Calculated properties

crystal; case; functional; remark; ¹⁷O quadrupolar coupling constant C_Q [MHz]
a-In–Ga–Zn–O with cation ratio In:Ga:Zn = 4:2:3; O atom (bonded to 2 In, 1 Ga and 1 Zn at 1.97 to 2.20 Å), pristine, quenched model 6; LAK on r2SCAN geometries; "such values missed their lab check; a learned potential made the glass"; -2.25
amorphous InGaZnO4; "O atom (bonded to 1 Ga and 3 Zn; 2.73 Å from the defect) at an O vacancy (charge 0; the missing O was bonded to 1 In, 1 Ga and 1 Zn; nearest metals In at 1.4 Å, Ga at 1.6 Å, Zn at 2.3 Å, Zn at 2.8 Å and Zn at 3.0 Å)"; HSE06 on r2SCAN geometries; "such values missed their lab check; a learned potential made the glass; the sign means little, as η is near 1"; -2.49
amorphous In-Zn oxide (In:Zn = 1:1); "O atom (bonded to 2 In and 2 Zn; to 2 In and 3 Zn without the defect; 3.43 Å from the defect) at interstitial H (charge +1; as a hydroxyl; nearest metals Zn at 2.4 Å, Zn at 2.6 Å, In at 2.6 Å, In at 2.8 Å and In at 3.0 Å)"; HSE06 on r2SCAN geometries; "such values missed their lab check; a learned potential made the glass"; -3.65
a-In–Ga–Zn–O with cation ratio In:Ga:Zn = 10:1:1; O atom (bonded to 3 In and 1 Zn at 1.95 to 2.23 Å) (the higher in coupling of 2 such), pristine, quenched model 2; r2SCAN with semicore states; "such values missed their lab check; a learned potential made the glass"; -0.53